First-principles data

At the r²SCAN level, orthorhombic MnBa2Te3 [Pnma] (temperature: 500, grain: 50) shows a proportion of heat-carrying phonon scattering due to four-phonon interactions in an r2SCAN BTE calculation at 500 K of 13.2 % and a phonon MFP at 50% of cumulative κ_L at 500 K from the Boltzmann transport equation with r2SCAN of 11.2 nm.